{"formula": "aqueous cleavage of the Sn-O bond of Sn(CH3)(OH)2-OSn(OH)2CH3 (a cluster model of a tin-oxo resist) by HO2⁻ (keeping its O-O bond)", "case": "3 additional explicit water molecules, 1 M etchant, alternative to the lowest pathway found, incoming group binds to the metal first", "xc": "r²SCAN-D4/SMD//B3LYP-D4", "remark": "this method missed its lab check; the metal has fewer neighbors than in many solids, so may react far more easily than its film; the metal may hold too few waters; ωB97M-V's barriers on metals are below measured ones; forms with a further bridge, which can be much lower, were left out", "ΔG‡(25 °C, largest rise from reactants or any earlier minimum) [kJ mol⁻¹]": 27.8}
{"formula": "InGaZnO₄ in the amorphous phase", "case": "O atom (bonded to 3 In and 1 Zn; 3.48 Å from the defect) at an O vacancy with one H 3.5 Å away (charge -1; as H on metal; the missing O was bonded to 3 In and 1 Ga; the metals nearest to the vacant site are In at 1.6 Å, In at 1.8 Å, In at 2.2 Å, Zn at 3.5 Å and Ga at 3.6 Å)", "xc": "r2SCAN meta-GGA", "remark": "such values missed their lab check; a learned potential made the glass; metals trap two of the electrons, and in HSE06 such forms are almost never as stable as charge +1", "¹⁷O C_Q [MHz]": 1.89, "EFG asymmetry parameter η": 0.77}
{"formula": "MgF2(110)", "case": "reaction Mg* + 2 F* + CH3COOH(g) → Mg vacancy + MgF(CH3COO)(g) + HF(g) at a top Mg atom (originally bonded to 5 F), 1.58 nm² cell", "xc": "r²SCAN+rVV10", "remark": "this method missed its lab check on which materials etch", "overall ΔE per removed atom [eV]": 5.72}
{"formula": "the reaction SiH2Cl2* → SiHCl2* + H* on Ni-terminated δ-Ni2Si(100) (axes b < a < c) precovered with 5.7 Cl per nm²", "case": "1.05 nm² cell", "xc": "harmonic transition-state theory on r²SCAN+rVV10//rev-vdW-DF2", "remark": "the same calculation in rev-vdW-DF2 missed its lab check on clean surfaces' barriers; the layer rearranges into a higher form than its reference, and a lower one may exist", "log10(k_f/s⁻¹) at 200 °C": 9.4, "log10(k_f/s⁻¹) at 300 °C": 10.1, "log10(k_f/s⁻¹) at 400 °C": 10.6, "log10 k_b (s⁻¹ per site, unit coverages) at 300 °C": 7.6}
{"formula": "F⁻-induced Si–O bond scission in the SiGe model cluster SiH(GeH₃)₂-OH in water", "case": "3 extra explicit H2O, [etchant] = 1 M, associative pathway", "xc": "LC-ωPBE-D3(BJ)/SMD//B3LYP-D4", "remark": "this method missed its lab check; rough, as its top isn't a saddle", "ΔG‡(25 °C, largest rise from reactants or any earlier minimum) [kJ mol⁻¹]": 96.1, "base-10 logarithm of the per-bond Eyring rate in s⁻¹ at 25 °C and an etchant concentration of 1 mol L⁻¹": -4.1}
{"formula": "zircon (ZrSiO₄)", "case": "B_Si", "xc": "r²SCAN with HSE06 band edges + a polaron self-interaction correction", "remark": "a charge may not be stable; such peaks were too low in GaN; this method missed its lab check on levels", "luminescence peak if a centre of charge 0 captures an electron radiatively [eV]": 3.77}
{"formula": "Ti in place of one Mo atom 0.1 Å below the Mo/Si-terminated tetragonal MoSi2(110) surface", "xc": "rev-vdW-DF2", "z(Ti) − z(top atoms of clean surface) [Å]": 0.12, "displacement Δr of Ti from its nominal lattice site [Å]": 0.22, "nearest-neighbor Ti–Si distance [Å]": 2.65, "Bader charge on Ti [e]": 1.10, "max. host atom displacement [Å]": 0.09}
{"formula": "adsorbate-free β-Si₃N₄(101̄0)", "case": "surface Si atom (bonded to 3 N, and to C of the adsorbate; 0.5 Å above the adsorbate-free surface's top heavy atom; one of 2 alike) beside reacted GaMe3 (split into CH3Ga (on N) and 2 × CH3 (on Si)), θ = 0.76 nm⁻²", "xc": "r²SCAN ΔSCF on r²SCAN+rVV10 geometries", "remark": "its lab check passed, but had no case like this; other products may be lower", "E_B(Si 2p3/2) (adsorbate-free surface E_vac = 0, calibrated to one experimental line) [eV]": 107.48, "E_B(Si 2p3/2) − E_B(substrate Si 2p3/2) [eV]": 0.09, "Si 2p3/2 BE shift from the substrate line (initial-state part only) [eV]": -0.08, "screening component of the substrate-referenced silicon 2p3/2 binding-energy shift [eV]": 0.17}